- F-terminated α-cristobalite SiO2(101) (4.9 F nm⁻²), etch step (*O)2SiF2 + CF3(g) → (*O)SiF2(CF3) + *O• (CF3• breaking the Si-O back bond, from the Si side; once the site has reacted with 1 HF), A_cell = 1.63 nm²: r2SCAN+rVV10 (remark: charges from the smooth valence density) net Bader charge on the O atom involved in the reaction at the transition state -1.02 e, net Bader charge on the Si atom involved in the reaction at the transition state 3.19 e, net Bader charge on the C atom involved in the reaction at the transition state 1.27 e